Computed values

r2SCAN+rVV10 gives t-KNbO3(001) (space group P4mm) between TiN(001) electrodes in short circuit (16 cation planes thick, ending in NbO2 below and KO above, rock-salt TiN strained to fit the film, started as one domain, polarized away from the top interface, planes counted from the interface that the polarization points away from) (remark: not checked against measurements; the electrode is strained by up to 6.0%) a density of states at the Fermi level in cation plane 13 of 0.0047 per eV per cation, a density of states at the Fermi level in cation plane 14 of 0.36 per eV per cation, a density of states at the Fermi level in cation plane 15 of 0.0048 per eV per cation and a density of states at the Fermi level in cation plane 16 of 0.17 per eV per cation.